Calculated properties

Within PW91, platinum (Pt) (Fm-3m, no. 225) is found to have an electronic density of states near the Fermi level (within about 0.2 eV) of 1.824 states/eV per atom and an average Fermi velocity of 4.184 10⁵ m/s.
hafnium tungsten titanium silicide (HfWTi₂Si₄) (Pm, no. 6) ((001) in-plane biaxial strain of -3%) was studied in DFT-LDA, where its electronic density of states near the Fermi level (within about 0.2 eV) equals 0.495 states/eV per atom.
niobium silicide (Nb₂Si) (Fm-3m, no. 225) was studied in r2SCAN+rVV10, where its electronic density of states near the Fermi level (within about 0.2 eV) equals 0.648 states/eV per atom and its average Fermi velocity equals 5.811 10⁵ m/s.
Ca₃SiGe₅ (R3, no. 146) ((0001) in-plane biaxial strain of -1.6%) was studied in DFT-LDA, where its electronic density of states near the Fermi level (within about 0.2 eV) equals 0.109 states/eV per atom.
Within GGA-PBE, VNCl (Cmmm, no. 65) (2 GPa) is found to have an electronic density of states near the Fermi level (within about 0.2 eV) of 0.354 states/eV per atom, a spin polarization around the Fermi energy of 62.24 % and a highest spin moment of any atom of 0.731 μB.
Within PW91, intermetallic Ru₃Co₂Ni (P4/mmm, no. 123) is found to have an electronic density of states near the Fermi level (within about 0.2 eV) of 1.530 states/eV per atom, a spin polarization around the Fermi energy of -31.24 % and a highest spin moment of any atom of 1.415 μB.
mercury antimonide (Hg₄Sb) (R-3m, no. 166) (4.5 GPa) was studied in PBE+D3(BJ), where its electronic density of states near the Fermi level (within about 0.2 eV) equals 0.357 states/eV per atom.
Within r²SCAN, Ge₂Al₂Te₅ (P-3m1, no. 164) (remark: doubtful) is found to have an electronic density of states near the Fermi level (within about 0.2 eV) of 0.104 states/eV per atom.
SnTi₂CGe₂ (P3m1, no. 156) was studied in r2SCAN+rVV10, where its electronic density of states near the Fermi level (within about 0.2 eV) equals 0.514 states/eV per atom.
intermetallic Ni₂AgCu₃ (Pm, no. 6) was studied in r2SCAN+rVV10, where its electronic density of states near the Fermi level (within about 0.2 eV) equals 0.591 states/eV per atom.
hafnium vanadium nitride (Hf₃VN₄) (Pm-3m, no. 221) was studied in r²SCAN (remark: doubtful), where its electronic density of states near the Fermi level (within about 0.2 eV) equals 0.602 states/eV per atom, its arithmetic mean of the Voigt and Reuss shear moduli equals 167.6 GPa, its VRH Young's modulus equals 422.6 GPa, its single-crystal elastic constant C11 equals 597.2 GPa, its single-crystal elastic constant C12 equals 143.1 GPa and its single-crystal elastic constant C44 equals 136.5 GPa.
Within GGA-PBEsol, GaAlCO (P3m1, no. 156) (remark: doubtful: the average over energy may be far from the value at the Fermi level itself, and can even change the other way) is found to have an electronic density of states near the Fermi level (within about 0.2 eV) of 0.128 states/eV per atom.